Computed values

DFT (r2SCAN) predicts that BaLaAu2Sn2 (P-3m1) has a density of states within about 0.2 eV of the Fermi energy of 0.589 states/eV per atom, a Drude ħω_p (rms average over x, y and z) of 2.932 eV, an intraband plasma frequency ω_p (E ∥ ab) of 3.022 eV, a c-axis Drude plasma frequency of 2.744 eV, an orientation-averaged ρλ product of 24.95 10⁻¹⁶ Ω m² and a (ρλ)_ab of 25.69 10⁻¹⁶ Ω m².
DFT (r2SCAN) gives hexagonal PtSc3Si2Y3 (P-62m) a density of states within about 0.2 eV of the Fermi energy of 1.369 states/eV per atom.
DFT (r2SCAN) gives L10 IrV (under +5.4% shear between [110] and [001]) a density of states within about 0.2 eV of the Fermi energy of 1.038 states/eV per atom, a mean Fermi velocity ⟨v_F⟩ of 4.518 10⁵ m/s, a strain energy E_s of 19.66 meV/atom and a τ of 8.389 GPa.
AM05 gives rhombohedral N2Sc3 (R-3m) a density of states within about 0.2 eV of the Fermi energy of 0.601 states/eV per atom.
HSEsol predicts that tetragonal Ba2CuNPt (P4/mmm) has a density of states within about 0.2 eV of the Fermi energy of 0.323 states/eV per atom.
hybrid DFT (HSE06) predicts that orthorhombic C3GeNb3Sn (Pmm2) (+1.5% biaxial strain in (001), no Poisson relaxation) has a density of states within about 0.2 eV of the Fermi energy of 0.372 states/eV per atom.
WC gives tetragonal AuGa6La (P4/mmm) a density of states within about 0.2 eV of the Fermi energy of 0.278 states/eV per atom.
OFR2 gives tetragonal RuTa3 (P4/mmm) a density of states within about 0.2 eV of the Fermi energy of 0.415 states/eV per atom and a mean Fermi velocity ⟨v_F⟩ of 5.747 10⁵ m/s.